* Lu$_{2}$InSi$_{2}$ in P4/mbm: r2SCAN, harmonic lowest optical phonon at Γ (negative if imaginary) by r2SCAN 70 cm⁻¹, highest phonon at Γ without the LO shift by r2SCAN 426 cm⁻¹, lowest phonon among the waves that double the cell (negative if imaginary) by r2SCAN 49 cm⁻¹, most imaginary phonon (negative, or 0 if there is none) by r2SCAN 0 cm⁻¹, top of the phonon spectrum by r2SCAN 426 cm⁻¹, mean phonon frequency by r2SCAN 171 cm⁻¹
* LiZrPtIn in F-43m: HSE calculated band gap 1.44 eV